Simulation summary

Task: estimate the LDA result for tetragonal TiRh.
Answer: D(E) averaged from about 0.2 eV below to about 0.2 eV above EF 1.226 states/eV per atom and mean Fermi velocity ⟨vF⟩ 3.578 10⁵ m/s

Task: estimate the MS-PBEl result for the Ta-Ru-Pd compound Ta₃Ru₃Pd₂ [Pmmm] (-0.75% (100) biaxial strain).
Answer: D(E) averaged from about 0.2 eV below to about 0.2 eV above EF 0.703 states/eV per atom

Task: estimate the r2SCAN result for TaNb2W4Mo [R-3m].
Answer: D(E) averaged from about 0.2 eV below to about 0.2 eV above EF 0.473 states/eV per atom, Hill shear modulus 103.9 GPa, polycrystalline Young's modulus (Hill) 275.0 GPa, C11 383.9 GPa, C12 194.8 GPa and C13 196.3 GPa

Task: estimate the HSE06 result for the Hf-Nb-In compound HfNb₂In [P4/mmm].
Answer: D(E) averaged from about 0.2 eV below to about 0.2 eV above EF 0.706 states/eV per atom

Q: What does PBEsol give for Co2AuSn4 [R-3m]?
A: The D(E) averaged from about 0.2 eV below to about 0.2 eV above EF is 0.509 states/eV per atom.

Task: estimate the PBEsol result for the molybdenum antimonide Mo₂Sb₃ [R3̄c].
Answer: D(E) averaged from about 0.2 eV below to about 0.2 eV above EF 0.973 states/eV per atom, Hill shear modulus 20.65 GPa, polycrystalline Young's modulus (Hill) 58.10 GPa, C11 108.0 GPa, C12 104.9 GPa and C13 118.3 GPa

Task: estimate the revTPSS result for ZrCo2As2 [P-3m1].
Answer: D(E) averaged from about 0.2 eV below to about 0.2 eV above EF 0.883 states/eV per atom

Task: estimate the r2SCAN result for the V-Au compound VAu₂ [P6/mmm] (lattice parameters set to NbAu₂ values).
Answer: D(E) averaged from about 0.2 eV below to about 0.2 eV above EF 1.345 states/eV per atom, mean Fermi velocity ⟨vF⟩ 2.662 10⁵ m/s, spin polarization ratio near the Fermi energy 57.89 % and largest atomic spin magnetic moment 2.489 μ_B